Simulation summary

LDA predicts that zinc blende GaN with Er on 33.3% of the cation sites (stress-free, one quasi-random Ga32Er16N48 cell) (remark: not checked against measurements) has a relative energy with respect to the wurtzite phase of 64.0 meV per formula unit.
PBE0-D3(BJ)//ωB97X-D3(BJ) gives gas-phase SnF2(NH2)2 fragmenting into SnF(NH2)2 and atomic fluorine (remark: not checked against measurements) a bond dissociation energy (BDE) at 0 K of 4.69 eV.